Simulation summary

formula	space group	functional	remark	result
triclinic CaGe2O5	-	evGW0 from r2SCAN	-	least direct gap by evGW0 5.83 eV
Rb2PaF7	C2/c	r2SCAN+rVV10	with a line 73% as strong at 328 cm⁻¹	strongest Raman line between 120 and 400 cm⁻¹ 269 cm⁻¹